Simulation summary

Crystal; Space group; Case; Functional; Remark; Result
Ta at the (11-22)[1-100] symmetric tilt grain boundary in hcp Ru; -; number of solute atoms per unit GB area = 1.06 nm⁻²; RPBE; the same calculation in r2SCAN missed its lab check; solute segregation energy from its most stable site in bulk Ru to the most favourable segregation site (negative for exothermic segregation) -0.33 eV
perovskite SrTiO3 supercell of 8 formula units with 1 Ti replaced by Sc and another 1 by Ta; -; lowest-energy configuration found, zero stress, space group P1, pseudocubic axes with a ≤ b ≤ c; DFT (PBEsol); "the same calculation in r2SCAN+rVV10 missed its lab check; functionals give different space groups; the cell is polar, so this may be a frozen ferroelectric's response; omits the quantum motion that keeps real SrTiO3 non-polar"; "soft-mode wavenumber along a 38 1/cm; soft-mode frequency ω_s in the b direction 38 1/cm; frequency of the soft mode polarized along c 128 1/cm; soft-mode dielectric strength normalised to the sum over all polar phonons (E ∥ a) 0.20; fractional soft-mode contribution to ε_ion along b 0.18; relative contribution of the soft mode to the lattice dielectric constant along c 0.12"
bond scission of adsorbed CH3NC that gives CH2NC* and H* on cobalt (0001); -; -; RPBE//rev-vdW-DF2; not checked against measurements; surface reaction energy ΔE, each adsorbate in its own cell 0.60 eV
gaseous NiCpF; -; name: (cyclopentadienyl)fluoronickel; B2GP-PLYP-D3(BJ)//ωB97X-D3(BJ); not checked against measurements; "vertical ionisation energy (VIE) 9.20 eV; adiabatic ionisation energy 8.96 eV; VEA 1.58 eV; E(neutral) − E(anion) at the anion's equilibrium geometry 2.46 eV"
PdSi; Pnma; stoichiometric crystal; RPBE + transition-state theory with r²SCAN vibrations; "the same calculation in r2SCAN missed its lab check on diffusion in compounds; a lower path may exist"; "activation energy for net-transport (non-tracer) diffusion of whole formula units along the b axis at 300 °C 2.10 eV; log10 of the mass-transport (not tracer) diffusion coefficient of whole formula units in cm²/s at 100 °C along the b axis -29.7; log10 of the mass-transport (not tracer) diffusion coefficient of whole formula units in cm²/s at 300 °C along the b axis -19.8; log10 of the mass-transport (not tracer) diffusion coefficient of whole formula units in cm²/s at 400 °C along the b axis -17.1"
silylation channel of the gas-phase MoCl5 + Si2H6 reaction leading to Mo(SiH3)Cl4 + SiH3Cl; -; -; ωB97X-D3(BJ); -; "Mo-Si bond length in the first product (bond formed by the reaction) 2.55 angstrom; Mayer bond index for the Mo-Si bond formed in the first product 0.88; partial atomic charge (Hirshfeld) on Mo in product 1 0.54 e; r(Si–Cl) for the bond formed in the second product 2.05 angstrom; second-product Mayer bond order for the newly created Si–Cl bond 1.13; Hirshfeld partial charge q(Si) in the second product 0.34 e"
the aqueous cleavage of the Si-N bond of Si(OH)3-N(SiH3)2 (a cluster model of silicon nitride) by F⁻; -; 3 further explicit waters, etchant at 1 mol/L, associative path; DLPNO-CCSD(T)/CBS//B3LYP-D4 plus ωB97M-V/SMD solvation; this method missed its lab check; "ΔG of the reactant complex vs. separated reactants (25 °C) 16.0 kJ/mol; G_rel of the 1st TS (forming Si–F bond, 25 °C, zero at separated reactants) 45.4 kJ/mol; ΔG of the first intermediate (adduct) vs. separated reactants at 25 °C 28.8 kJ/mol; relative free energy of the second transition structure (H transfer) at 25 °C, with the sum of the isolated reactants set to zero 86.2 kJ/mol; relative free energy at 25 °C of the adduct formed as the second intermediate, with the sum of the isolated reactants set to zero 83.0 kJ/mol; relative Gibbs energy of the post-reaction complex (25 °C, separated reactants as zero) 5.4 kJ/mol"
Y adatom defect in free-standing monolayer MoTe2 (2H phase); -; -; rev-vdW-DF2; not checked against measurements; neutral-defect formation energy with μ_Y from hcp Y 2.33 eV
gas-phase dissociative electron attachment e⁻ + InH2(NHtBu) → InH(NHtBu)⁻ + H; -; -; r²SCAN-D4//ωB97X-D3(BJ); not checked against measurements; thermodynamic threshold energy at 0 K 1.38 eV
diamond cubic Si; Fd-3m, No. 227; (Cl_{i} + Sb_{Si}) complex, net magnetization 1 μB (q = +1), 0 μB (q = 0), metastable geometry for q = +1; DD-r²SCAN; "it has rearranged away from the named sites; one charge is never the lowest (negative U); the pair isn't bound at some charges; such values missed their lab check"; "Franck–Condon energy E_FC in final charge state +1, from the ground-state geometry of initial charge state 0 0.16 eV; dimensionless Huang–Rhys coupling constant S for the defect relaxing in charge state +1 from its charge 0 geometry 14; 1D effective phonon energy ħΩ, charge +1, +1/0 CCD 11 meV; Franck–Condon energy E_FC in final charge state 0, from the ground-state geometry of initial charge state +1 0.16 eV; dimensionless Huang–Rhys coupling constant S for the defect relaxing in charge state 0 from its charge +1 geometry 14; 1D effective phonon energy ħΩ, charge 0, +1/0 CCD 11 meV"
interstitial O in amorphous InGaZnO4; -; at a site where it rests at charge 0 as a peroxide ion, with O bonded to Ga at 1.85 Å, In at 2.28 Å, In at 2.29 Å, and O bonded to Zn at 1.96 Å, In at 2.22 Å; r2SCAN meta-GGA; "a learned potential made the glass; not checked against measurements, and a related check on crystals missed; one site in one model"; (0/2-) thermodynamic transition level above the valence band edge 0.54 eV
fluorosilicate glass (SiOF) with 7% F (modelled as Si36F8O68); -; reaction Si-F + NH3 → Si-NH2 + HF of one molecule with one Si-F bond, at one 1.58 Å bond picked for a low product, with the attacked Si bonded to 1 F and 3 O, and the leaving F to 1 Si; r²SCAN+rVV10; "this method missed its lab check on reaction energies; the glass is a bond-switching model"; "Δ_rG at 25 °C and gas partial pressures of 1 bar each, with the by-product released as a gas 0.69 eV; Δ_rG at 400 °C and gas partial pressures of 1 bar each, with the by-product released as a gas 0.69 eV; Δ_rG at 900 °C and gas partial pressures of 1 bar each, with the by-product released as a gas 0.66 eV"
SiO2 in non-crystalline form; -; one HCl molecule, saddle point at a single cell's diffusion bottleneck, in an Si7O7 ring, centered 2.1 Å from the closest atom of the guest-free glass, closest contact d(H–O) = 2.06 Å; r²SCAN+rVV10; a learned potential made the glass; "highest harmonic frequency of the guest (host atoms fixed) 2800 1/cm; harmonic wavenumber ν̃ of the 2nd highest guest mode in a rigid glass matrix 430 1/cm; 3rd largest harmonic wavenumber of the guest species with the host immobilized 340 1/cm; 4th highest guest harmonic frequency in the frozen-host approximation 240 1/cm; 5th highest guest harmonic frequency in the frozen-host approximation 180 1/cm"
gaseous LaCp2F; -; -; PBE0-D3(BJ); -; "closest La-C separation between the central atom and its ligands 2.808 angstrom; r_max(La–C), central atom to ligand 2.820 angstrom; distance from the central La to the ligand F atom 2.117 angstrom; IAO atomic charge at the La centre 1.31 e; Bader charge of the central La atom 2.02 e"
the reaction cyclo[CCCHCHCHCH]* → cyclo[CCCCHCHCH]* + H* on Ir(111); -; -; harmonic transition-state theory on rev-vdW-DF2; this method missed its lab check on barriers; "lg(k_fwd/s⁻¹) at 200 °C 2.5; lg(k_fwd/s⁻¹) at 300 °C 4.3; lg(k_fwd/s⁻¹) at 400 °C 5.6; log10 of the reverse rate constant in s⁻¹ at 300 °C, per site at unit coverages 8.8"
the gas-phase ion-pair formation e⁻ + Mo(C6H6)2 → Mo(C6H6)⁻ + C6H6⁺ + e⁻; -; -; PBE0-D3(BJ)//ωB97X-D3(BJ); not checked against measurements; thermodynamic threshold energy at 0 K 12.02 eV
atomic O adsorbed on Rh(211) precovered with 15.0 O per nm²; -; 1.07 nm² cell; optB88-vdW//rev-vdW-DF2; "the same calculation in rev-vdW-DF2 missed its lab check on clean surfaces; the search may have missed a lower arrangement of the layer"; "energy of formation from H2O(g) and H2(g) 1.97 eV; coverage-induced change in adsorption energy from the clean surface (positive if weaker) 1.93 eV"
the reaction MoO2Br2* → MoO2Br* + Br* on Mo(110) precovered with 23.2 B per nm²; -; 1.12 nm² cell; harmonic transition-state theory on r²SCAN+rVV10//rev-vdW-DF2; "the same calculation in rev-vdW-DF2 missed its lab check on clean surfaces' barriers; may be too fast, as any rise to the separated fragments isn't counted"; "lg(k_fwd/s⁻¹) at 200 °C 9.4; lg(k_fwd/s⁻¹) at 300 °C 9.9; lg(k_fwd/s⁻¹) at 400 °C 10.3; log10 of the reactive sticking coefficient at 300 °C -2.2"
HfSiO4; I41/amd; Cu on Hf's site, in its lowest form at each charge; r2SCAN meta-GGA; "the supercell may bias an open shell's anisotropy; not checked against measurements"; "minimum eigenvalue of the elastic dipole tensor P(q = -2), electron chemical potential at the VBM (positive for a defect that expands the host) -2.8 eV; second-largest principal value of the elastic dipole tensor P_ij at q = -2 with the Fermi level at the valence band edge (positive sign for expansion) 0.1 eV; maximum eigenvalue of the elastic dipole tensor P_ij for q = -2 and E_F = E_VBM (positive = expansive) 10.1 eV"
gas-phase reaction Sb(OtBu)3 + H2O → Sb(OH)(OtBu)2 + tBuOH; -; -; r²SCAN-D4//PBE0-D3(BJ); "not checked against measurements; the barrier from the reactants' complex may be much higher"; ΔH^‡ at 298 K for one step, referenced to isolated reactants 30.0 kJ/mol
the gas-phase reaction Mo(cyclo[CH2CHCHCHCHCHCH])(CO)2 + cyclo[NHSiH2NHSiH2] → MoH(cyclo[CH2CHCHCHCHCHCH])(cyclo[NSiH2NHSiH2])(CO)2; -; "second reactant: a molecular model of a silazane ring of two Si; surface modeled: silicon nitride"; PBE0-D3(BJ)//ωB97X-D3(BJ); "not checked against measurements; a structure keeps a stray imaginary mode"; enthalpy change from reactants to products at 298 K -46.5 kJ/mol
the gas-phase dissociation H3PO3⁺ → HOPHO + OH⁺; -; parent molecule: phosphonic acid; ωB97M-V//ωB97X-D3(BJ); not checked against measurements; energy of dissociation at 0 K 7.42 eV
free-standing (001) slab of tetragonal (P42/nmc) Hf0.5Zr0.5O2 with 6 cation layers; -; 1 NH-for-O substitution(s) per 26 Å² surface cell on each side, layer-by-layer Hf/Zr ordering, indices of the 3.6 × 3.6 × 5.2 Å bulk cell; r²SCAN+rVV10; not checked against measurements; "diagonal component of the surface stress tensor along the 5.06 Å cell edge (tension positive) 1.29 N/m; in-plane surface stress normal to the 5.06 Å lattice vector (positive = tensile) 1.36 N/m; magnitude of the surface stress f_xy (x along the 5.06 Å cell edge) 5.31 N/m"
gas-phase reaction Hdmap → CH3N(CH3)CH2CHCH2 + H2O; -; Hdmap: 1-dimethylamino-2-propanol; PBE0-D3(BJ); -; "imaginary-mode wavenumber at the first-order saddle point, sign dropped 1868 1/cm; C-H bond length in the transition state (breaking bond) 1.477 angstrom; C-O bond length in the transition state (breaking bond) 1.792 angstrom; O–H distance in the transition state, forming bond 1.203 angstrom"